formula  case  method  remark  optical permittivity along a  optical permittivity along b  optical permittivity along c
perovskite CaTiO3 supercell of 8 formula units with 2 Ti replaced by Ga and 1 O removed  cell relaxed to zero stress, most favorable configuration found, in space group Pm, pseudocubic coordinate system with a ≤ b ≤ c  PBEsol  the same calculation in PBEsol on the r2SCAN+rVV10 structure missed its lab check  5.67  5.62  5.64
oxygen-deficient Al-doped rutile TiO2 (2 Ti-site Al and 1 O vacancy in 8 f.u.)  (101) epilayer commensurately strained on IrO2, most stable atomic arrangement identified, sp. gr. P1, crystallographic axes of ideal rutile  PBEsol on r2SCAN+rVV10 geometries  this method missed its lab check  5.65  5.52  6.52
rutile TiO2  (101) film clamped to the lattice of SnO2, space group Pc, the ideal rutile cell's axes  LDA  the same calculation in PBEsol on the r2SCAN+rVV10 structure missed its lab check  6.59  6.60  8.25
Ba-doped rock-salt MgO (1 Ba replacing Mg in 16 formula units)  stress-free, space group Im-3m, pseudocubic axes a ≤ b ≤ c  PBEsol on r2SCAN+rVV10 geometries  this method missed its lab check  3.39  3.39  3.39
Sn-alloyed anatase TiO2 with 4 Sn on the Ti sublattice per 8 formula units  single stress-free SQS cell, P2221, axes as in undistorted anatase, a ≤ b  PBEsol  the same calculation in PBEsol on the r2SCAN+rVV10 structure missed its lab check  5.22  5.22  5.10
rutile-phase TiO2 doped substitutionally with 1 Al in place of Ti and interstitially with 1 H per 8 formula units  lowest-energy ordering identified, epitaxial (110) film strained biaxially by 0%, P1, parent rutile axes with a ≤ b  LDA  the same calculation in PBEsol on the r2SCAN+rVV10 structure missed its lab check  6.52  6.62  7.57
rutile-type TiO2 with 4 Ga and 4 Ta substituted on the Ti sublattice per 8-formula-unit cell  minimum-energy configuration among those sampled, fully optimized, P-421m symmetry, axes as in undistorted rutile, ordered a ≤ b  LDA  the same calculation in PBEsol on the r2SCAN+rVV10 structure missed its lab check  5.10  5.10  5.44
BaSnO3 perovskite  (111) epilayer with +2% biaxial strain, sp. gr. R-3m, pseudocubic a ≤ b ≤ c  PBEsol on r2SCAN+rVV10 geometries  this method missed its lab check; functionals give different space groups  5.21  5.21  5.32
perovskite SrTiO3:Ba (3 Ba_Sr per 4 f.u.)  lowest arrangement found, (001) film at -2% biaxial strain, space group P4mm, pseudocubic axes a ≤ b  PBEsol  the same calculation in PBEsol on the r2SCAN+rVV10 structure missed its lab check; for one orientation of the dopants  6.30  6.30  5.48
Be-doped rock-salt MgO (8 Be replacing Mg in 16 formula units)  lowest-energy config. found, stress = 0, SG P1, pseudocubic a ≤ b ≤ c  PBEsol on r2SCAN+rVV10 geometries  this method missed its lab check; the rock-salt cell is probably only metastable; the rock-salt cell is far from its ideal form  3.06  3.03  3.05
anatase phase of TiO2  (100) film at -1% biaxial strain, space group Imma, the ideal anatase cell's axes  PBEsol on r2SCAN+rVV10 geometries  this method missed its lab check  6.77  6.98  6.26
CaZrO3 perovskite  Pnma, stress-free, axes apc ≤ bpc ≤ cpc  r2SCAN+rVV10  not checked against measurements; from finite fields, so perhaps 2-3% low  4.21  4.30  4.30
superlattice of alternating rutile TiO2 and SiO2 layers in the (100) orientation  P2/m phase, 3/3 stacking of cation planes, no applied stress, in the undistorted rutile frame  PBEsol  the same calculation in PBEsol on the r2SCAN+rVV10 structure missed its lab check  5.07  5.27  6.56
Zr-alloyed anatase TiO2 with 2 Zr on the Ti sublattice per 8 formula units  single stress-free SQS cell, P-1, axes as in undistorted anatase, a ≤ b  PBEsol on r2SCAN+rVV10 geometries  this method missed its lab check  6.23  6.16  5.64
Ge-substituted rutile TiO2 (1 Ge_Ti per 8-f.u. cell)  epitaxial (001) film, misfit strain +2%, P1 symmetry, a ≤ b in the ideal rutile setting  PBEsol  the same calculation in PBEsol on the r2SCAN+rVV10 structure missed its lab check  6.41  6.43  8.06
rutile-phase TiO2 doped substitutionally with 1 Ca in place of Ti and interstitially with 2 H per 16 formula units  lowest-energy configuration in the search, zero-stress geometry, symmetry P1, a ≤ b along the parent rutile axes  PBEsol  the same calculation in PBEsol on the r2SCAN+rVV10 structure missed its lab check; the rutile cell can't hold a distortion that may lower it  6.62  6.63  7.70
BaZrO3 perovskite  (111) epilayer with +2% biaxial strain, sp. gr. R-3c, pseudocubic a ≤ b ≤ c  PBEsol  the same calculation in PBEsol on the r2SCAN+rVV10 structure missed its lab check  4.95  4.95  4.96
perovskite cell of 4 SrTiO3 units with co-substitution of 1 Sr by La and 1 Ti by Al  lowest arrangement found, (111) film at 0% biaxial strain, space group P1, pseudocubic axes a ≤ b ≤ c  LDA  the same calculation in PBEsol on the r2SCAN+rVV10 structure missed its lab check; for one orientation of the dopants  5.63  5.76  5.72
rock-salt MgO  (111) film clamped to the lattice of VN, space group R-3m, pseudocubic axes a ≤ b ≤ c  PBEsol on r2SCAN+rVV10 geometries  this method missed its lab check  3.11  3.11  3.11
Ruddlesden-Popper-type Sr4Ti3O10  (001) film at +2% biaxial strain, space group Aea2, the ideal Ruddlesden-Popper cell's axes a ≤ b  LDA  the same calculation in PBEsol on the r2SCAN+rVV10 structure missed its lab check  5.50  5.50  5.49
Hf-alloyed anatase TiO2 with 1 Hf on the Ti sublattice per 8 formula units  (101) film at -2% biaxial strain, space group Cm, the ideal anatase cell's axes  PBEsol on r2SCAN+rVV10 geometries  this method missed its lab check  6.26  6.62  5.83
Zr-substituted rutile TiO2 (1 Zr_Ti per 8-f.u. cell)  C2/m phase in a (001) film, misfit strain um = -2%, referred to ideal rutile axes a ≤ b  PBEsol  the same calculation in PBEsol on the r2SCAN+rVV10 structure missed its lab check  6.98  6.98  8.09
rutile TiO2 with 2 In for Ti and 1 O vacancy in 12 formula units  lowest arrangement found, stress-free, space group Pm, the ideal rutile cell's axes a ≤ b  LDA  the same calculation in PBEsol on the r2SCAN+rVV10 structure missed its lab check; the rutile cell can't hold a distortion that may lower it  6.23  6.23  6.96
rutile TiO2 with 1 Al for Ti and 1 interstitial H in 8 formula units  lowest arrangement found, (110) film clamped to the lattice of RuO2, space group P1, the ideal rutile cell's axes a ≤ b  PBEsol  the same calculation in PBEsol on the r2SCAN+rVV10 structure missed its lab check  6.50  6.62  7.14